Compound; Space group; System; Theory; Result
ordered Ga0.5Al0.5N; #33; temperature: 600, bands: hse06, carriers: holes, doping: 19; perturbation theory (r2SCAN); ε∞ (AMSET input) 4.8
AlTi4N3 MAX phase; -; -; time-dependent r2SCAN; main EELS peak energy (TDDFT) 16.6 eV
Li3Cu3Ga2; R3m; -; phonons alone in r2SCAN, at 300 K; electron MFP at 300 K from r²SCAN 11.5 nm
chalcopyrite LiInSe2; -; -; AMSET without the carriers' screening of phonons (r2SCAN's bands fitted to HSE06's, with spin-orbit coupling); "POP share of the total hole scattering rate at 600 K (pure crystal) 95 %; p-type power factor anisotropy at 600 K (AMSET, best-axis peak over worst-axis value at the same doping) 1.0; p-type PF_max (AMSET, best axis, 600 K) 7.6 μW/(cm K²); σ (p = 10¹⁹ cm⁻³, 600 K, AMSET) 10 S/cm; AMSET carrier mobility at a p-type doping level of 10¹⁹ cm⁻³ and T = 600 K 6 cm²/Vs"